Computed values

crystal & space group & system & theory & remark & result \\
\hline
orthorhombic Co1 Fe1 Ni2 & Pmm2 & +0.5% uniaxial strain along [001] & MEAM (force field) & - & energy relative to the unstrained cell 0.157 meV/atom; uniaxial stress, positive in tension 0.894 GPa \\
carbon (C) & - & 2D form, +2.4% biaxial strain in its plane & PET-OMat-S (machine-learned potential) & - & energy relative to the unstrained cell 36.64 meV/atom; mean in-plane stress, positive in tension 8.748 N/m \\
monoclinic Al4 As1 Ba2 P3 & P2$_{1}$ & -0.5% uniaxial strain along [100] & PET-OMat-S (machine-learned potential) & - & energy relative to the unstrained cell 0.132 meV/atom; uniaxial stress, positive in tension -0.325 GPa \\
Ti2C & R-3m & -1.5% biaxial strain in the (10-10) plane & MACE-MPA-0 (machine-learned potential) & - & energy relative to the unstrained cell 5.388 meV/atom; mean in-plane stress, positive in tension -4.460 GPa \\
CdHgTe2 & P3m1 & -2% biaxial strain in the (0001) plane & PET-OMat-S+D3(BJ) (machine-learned potential) & - & energy relative to the unstrained cell 5.992 meV/atom; mean in-plane stress, positive in tension -1.414 GPa \\
monoclinic tungsten diphosphide & - & -0.5% biaxial strain in the (010) plane & SevenNet-0 (machine-learned potential) & - & energy relative to the unstrained cell 0.576 meV/atom; mean in-plane stress, positive in tension -1.202 GPa \\
rhombohedral Al1 In1 O3 & R3c & +1.6% biaxial strain in the (0001) plane, other dimensions held & PET-OMAD-S (machine-learned potential) & - & energy relative to the unstrained cell 8.059 meV/atom; mean in-plane stress, positive in tension 7.617 GPa \\
trigonal Al7 Co2 Cu4 Ni2 & P3m1 & -2.4% biaxial strain in the (0001) plane & MACE-MPA-0 (machine-learned potential) & - & energy relative to the unstrained cell 13.57 meV/atom; mean in-plane stress, positive in tension -6.618 GPa \\
tetragonal perovskite barium titanium oxide & - & +2.4% biaxial strain in the (100) plane & rigid-ion Morse (force field) & doubtful & energy relative to the unstrained cell 8.915 meV/atom; mean in-plane stress, positive in tension 4.477 GPa \\
trigonal barium metaantimonate (BaSb$_{2}$O$_{6}$) & P-31m & -3.6% biaxial strain in the (11-20) plane, other dimensions held & PET-MAD-S 1.6 (machine-learned potential) & - & energy relative to the unstrained cell 28.92 meV/atom; mean in-plane stress, positive in tension -8.815 GPa \\
monoclinic Cd1 Cu2 O4 Sn1 & C2/m & -3.6% biaxial strain in the (100) plane, other dimensions held & GGA-PBEsol & doubtful & energy relative to the unstrained cell 29.19 meV/atom \\
trigonal Mg1 O2 Zn1 & P3m1 & +3% biaxial strain in the (0001) plane, other dimensions held & PET-MAD-S 1.6 (machine-learned potential) & - & energy relative to the unstrained cell 19.55 meV/atom; mean in-plane stress, positive in tension 8.316 GPa \\
monoclinic Cd1 O2 Zn1 & Cm & -0.75% biaxial strain in the (001) plane & GGA-PBE & - & energy relative to the unstrained cell 0.633 meV/atom; mean in-plane stress, positive in tension -0.903 GPa \\
ZrO2 & Pca21 & -1.5% biaxial strain in the (001) plane & rigid-ion Morse (force field) & - & energy relative to the unstrained cell 10.27 meV/atom; mean in-plane stress, positive in tension -9.792 GPa \\
orthorhombic Ge1 O8 Si2 Sn1 & Pmmm & +2.4% uniaxial strain along [010] & rigid-ion Morse (force field) & - & energy relative to the unstrained cell 7.301 meV/atom; uniaxial stress, positive in tension 9.906 GPa \\
orthorhombic tantalum(V) oxide (Ta$_{2}$O$_{5}$) & Pmmn & +2.25% biaxial strain in the (001) plane, other dimensions held & HSE & doubtful: it includes the strain energy of another functional's geometry & energy relative to the unstrained cell 25.83 meV/atom \\
monoclinic O6 Ti2 Zr1 & C2 & +0.75% biaxial strain in the (100) plane & CHGNet 0.3.0 (machine-learned potential) & doubtful & energy relative to the unstrained cell 0.112 meV/atom; mean in-plane stress, positive in tension 0.226 GPa \\
monoclinic lithium metatitanate (Li$_{2}$TiO$_{3}$) & C2/c & -1.6% biaxial strain in the (001) plane & rigid-ion Morse (force field) & - & energy relative to the unstrained cell 4.032 meV/atom; mean in-plane stress, positive in tension -4.676 GPa \\
rhombohedral Bi1 Fe1 O6 Sc2 & R3 & +1.5% biaxial strain in the (11-20) plane & PET-OMat-S (machine-learned potential) & - & energy relative to the unstrained cell 3.706 meV/atom; mean in-plane stress, positive in tension 3.090 GPa \\
trigonal Hf1 S1 Se1 & P3m1 & +1% biaxial strain in the (0001) plane, other dimensions held & rev-vdW-DF2 & - & energy relative to the unstrained cell 2.368 meV/atom; mean in-plane stress, positive in tension 1.605 GPa \\
tetragonal As1 In2 P1 & P-4m2 & -1.5% biaxial strain in the (001) plane & GFN1-xTB (tight binding) & - & energy relative to the unstrained cell 2.463 meV/atom; mean in-plane stress, positive in tension -0.964 GPa \\
rhombohedral aluminium carbide & - & +1.5% biaxial strain in the (11-20) plane & MACE-MPA-0+D3(BJ) (machine-learned potential) & - & energy relative to the unstrained cell 5.027 meV/atom; mean in-plane stress, positive in tension 4.625 GPa \\
GePb5C5Sn & Cm & +2% biaxial strain in the (001) plane & GGA-PBEsol & - & energy relative to the unstrained cell 8.574 meV/atom; mean in-plane stress, positive in tension 3.444 GPa \\
wurtzite zinc(II) selenide & P6$_{3}$mc & +2% biaxial strain in the (0001) plane & GGA-PBE & - & energy relative to the unstrained cell 6.044 meV/atom; mean in-plane stress, positive in tension 2.230 GPa \\